DFT results

| formula | symmetry | case | theory | result |
|---|---|---|---|---|
| Hf2YCaN4 | R-3m | (01-15) surface plane | r2SCAN | surface energy 1.65 J/m2 |
| TlAg3In2S6 | C222 | - | r2SCAN+rVV10 | shear modulus 13 GPa; Young's modulus 36 GPa |